compound  case  method  remark  result
gaseous Ru(CO)4(NCMe)  name: (acetonitrile)tetracarbonylruthenium  r2SCAN-D4//ωB97X-D3(BJ)  not checked against measurements; the ion may have a lower form  adiabatic electron affinity (the anion is in loosely held pieces) 1.61 eV
gaseous MoO2  name: molybdenum dioxide  B2GP-PLYP-D3(BJ)//ωB97X-D3(BJ)  this method's mean absolute error is over its lab check's limit  adiabatic electron affinity 1.87 eV
gaseous Hf(NiPr2)(OMe)3  name: (diisopropylamido)trimethoxohafnium  B2GP-PLYP-D3(BJ)//ωB97X-D3(BJ)  not checked against measurements; the ion is at best metastable  adiabatic electron affinity -0.72 eV; anion vertical detachment energy 0.38 eV
gaseous Y(NH2)(OEt)  name: amido(ethoxo)yttrium  ωB97M-V//ωB97X-D3(BJ)  not checked against measurements  adiabatic electron affinity 0.78 eV
gaseous Zr(SiMe3)(OMe)3  name: trimethoxo(trimethylsilyl)zirconium  r2SCAN-D4//ωB97X-D3(BJ)  not checked against measurements; the ion is at best metastable; a dipole-bound anion wouldn't show in this basis  adiabatic electron affinity 0.02 eV
gaseous SbMe(tBu)  name: (tert-butyl)(methyl)antimony  ωB97M-V//ωB97X-D3(BJ)  not checked against measurements  adiabatic electron affinity 1.01 eV
gaseous VEt2(OH)  name: diethyl(hydroxo)vanadium  ωB97M-V//ωB97X-D3(BJ)  not checked against measurements  adiabatic electron affinity (the anion is rearranged) 0.86 eV
gaseous Mn(CO)2(CNMe)  name: dicarbonyl(methyl isocyanide)manganese  ωB97M-V//ωB97X-D3(BJ)  not checked against measurements; spin-contaminated  adiabatic electron affinity 1.00 eV
gaseous Y(NEtMe)2  name: bis(ethylmethylamido)yttrium  ωB97M-V//ωB97X-D3(BJ)  not checked against measurements  adiabatic electron affinity 0.74 eV
gaseous Ni(CO)3  name: tricarbonylnickel  B2GP-PLYP-D3(BJ)//ωB97X-D3(BJ)  this method's mean absolute error is over its lab check's limit; spin-contaminated  adiabatic electron affinity 0.88 eV
gaseous W(C2H4)(CO)5  name: pentacarbonyl(ethylene)tungsten  PBE0-D3(BJ)//ωB97X-D3(BJ)  not checked against measurements  adiabatic electron affinity (the anion is in loosely held pieces) 0.87 eV; anion vertical detachment energy (the anion is in loosely held pieces) 2.29 eV
gaseous BMe3(SMe2)  name: (dimethyl sulfide)trimethylboron  ωB97M-V//ωB97X-D3(BJ)  not checked against measurements; the ion is at best metastable; a dipole-bound anion wouldn't show in this basis  adiabatic electron affinity (the anion is in loosely held pieces) -0.12 eV